First-principles data

crystal; functional; remark; reaction energy with each species adsorbed separately [eV]
PFO* → PO* + F* on Ru(0001); r²SCAN+rVV10//rev-vdW-DF2; not checked against measurements; 0.17